[r2SCAN] rock-salt indium monophosphide, C interstitial: volume that one added C atom takes up = 19.5 Å³, change of the cell's net moment with one C atom added = 0.00 μB